Computed values

| formula | symmetry | case | theory | remark | result |
|---|---|---|---|---|---|
| Ga2Al2N3As | Cm | - | hybrid DFT (HSE06) | - | computed E_gap 0.0 eV |
| cubic RhAsSe | No. 198 | - | DFT (r2SCAN) | - | K0 143 GPa |
| RuAu | P-3m1 | - | DFT-PBEsol | - | ρ(300 K) 16 micro-ohm cm |
| Mg2Zn3CdSe4Te2 | Cm | - | HISS | - | average volume per atom 27 Å^3/atom |
| SrSb3 | C2/m | - | MACE-MPA-0 (machine-learned potential) | - | average volume per atom 35 Å^3/atom |
| Li2CdSnBr6 | R3 | -1.5% biaxial strain in the (10-10) plane | DFT (r2SCAN) | without LO-TO splitting | highest phonon wavenumber at q = 0 (without LO–TO splitting) 239 1/cm |
| hexagonal intermetallic MgZnGa | No. 194 | - | MS2 | - | computed E_gap 0.0 eV |
| rhombohedral Ga5P2As2Sb | No. 160 | - | GFN1-xTB (tight binding) | - | average volume per atom 24 Å^3/atom |